{"compound": "BeTe2Zn", "space_group": "Pm, no. 6", "system": "Pm site ordering, fraction of unlike pairs = 58%", "method": "AM05", "remark": "doubtful: it includes the strain energy of another functional's geometry", "ΔE vs. Pna21 order [meV per atom]": 9.450}